DFT results

Task: estimate the HSE06 ΔSCF on HSE06+D3(BJ) geometries result for an O atom (bonded to 3 Hf at 2.00 to 2.30 Å; 3.5 Å from the defect's centre; 6.7 Å into the amorphous HfO2 from the interface) at an O vacancy (charge +2; 6.1 Å into the amorphous HfO2 from the interface) in a stack of a-HfO2 on monolayer MoS2 (remark: atoms' shifts narrowly missed their lab check; one small model of the interface; includes a wider rearrangement of the stack).
Answer: O 1s core-level shift with respect to the mean binding energy in the interior of a-HfO2 without the defect 0.42 eV